Calculated properties

According to r2SCAN meta-GGA, CsAu$_{3}$Sn$_{4}$ (space group P$\bar{3}$m1) has a cell volume per atom of 28.6 Å³/atom.

According to r²SCAN (Freysoldt), fourfold-coordinated vacancy adjacent to Sn in HfO$_{2}$ at Δμ(O) = −3 eV has a thermal ionization energy of the first trapped electron of 2.25 eV, a relaxation energy of the first added electron of 1.58 eV and a correlation energy U of the defect center of -0.518 eV.

At the r²SCAN+rVV10 level, La$_{2}$LuO$_{4}$I (space group P4/mmm) shows a theoretical band gap of 2.80 eV.

At the r2SCAN meta-GGA level, Ba$_{2}$PdAg (space group Amm2) shows a formation energy of -0.42 eV atom⁻¹.